{"compound": "ScLiSTe", "space_group": "Cc", "method": "SevenNet-l3i5 (machine-learned potential)", "lowest zone-center optical phonon frequency (negative if imaginary) [cm^-1]": 56.14}
{"compound": "Ta2CrIr", "space_group": "P4/mmm", "system": "-3.6% biaxial strain in the (001) plane", "method": "r2SCAN-L", "volume [Å^3/atom]": 15.1}
{"compound": "Tl₂SiSe₃", "space_group": "P1̄", "method": "r2SCAN meta-GGA", "lowest zone-center optical phonon frequency (negative if imaginary) [cm^-1]": 24.29}
{"compound": "alpha-MnSe", "method": "HSE06 hybrid DFT", "remark": "not the ground state", "magnetization M [μB/atom]": 2.50}
{"compound": "GaB₃P₄", "space_group": "Cm", "method": "DFT (PBEsol)", "remark": "doubtful", "mean electronic dielectric constant ε_∞": 10.29, "long-wavelength index of refraction (isotropic average)": 3.208}
{"compound": "CaAuGe", "space_group": "P-6m2", "method": "DFT (PBEsol)", "remark": "without LO-TO splitting", "top zone-centre optical mode [cm^-1]": 200}
{"compound": "CdSiTeO₆", "space_group": "P312", "method": "HSE06 hybrid DFT", "calculated lowest direct bandgap [eV]": 4.900}
{"compound": "Al₃AsSb₂", "space_group": "P3m1", "system": "(0001) in-plane biaxial strain of -2.4%, no out-of-plane cell relaxation", "method": "HSE06 hybrid DFT", "calculated lowest direct bandgap [eV]": 1.277}
{"compound": "Al₂Co₂Ge", "space_group": "P3̄m1", "method": "MACE-MPA-0 (machine-learned potential)", "elastic stiffness coefficient c44 [GPa]": 90.51, "Poisson's ratio (Hill)": 0.282, "longitudinal sound velocity v_l (polycrystalline) [km/s]": 6.807, "shear sound speed (polycrystalline) [km/s]": 3.751, "Θ_D (elastic) [K]": 522.8}
{"compound": "RbLi2InBr4Cl2", "space_group": "P-1", "method": "r2SCAN+D3(BJ)-ATM", "electron effective mass [m0]": 0.79}
{"compound": "Co₄Ca₄BCSi₂", "space_group": "C2/m", "method": "DFT (PBEsol)", "bulk modulus B_0 [GPa]": 94}
{"compound": "Ti4CdAg", "space_group": "P4/mmm", "method": "BEEF-vdW", "D(E) averaged from about 0.2 eV below to about 0.2 eV above E_F [states/eV per atom]": 0.803}